Calculated properties

According to LDA, a 4-layer stack of H-MoTe2 in AbA BcB AbA BaB stacking (stacking notation starts at the bottom, capitals mark anions) (remark: not checked against measurements) has a van der Waals gap between the facing atomic planes of layers 1 and 2 from the bottom of 3.334 Å, a van der Waals gap between the facing atomic planes of layers 2 and 3 from the bottom of 3.344 Å and a van der Waals gap between the facing atomic planes of layers 3 and 4 from the bottom of 3.285 Å.